First-principles data

Formula; Space group; Functional; Result
hexagonal Sc6AuSb2; P-62m; r2SCAN; "volume dependence of the magnetic moment, ∂ln m/∂ln V 0.47; hydrostatic bulk modulus 78.1 GPa"
monoclinic HfV2O6; C2/m; r2SCAN+U; "elastic tensor component C11 115 GPa; elastic tensor component C12 25.7 GPa; elastic tensor component C13 87.4 GPa; elastic tensor component C22 208 GPa; elastic tensor component C23 100 GPa; elastic tensor component C33 183 GPa"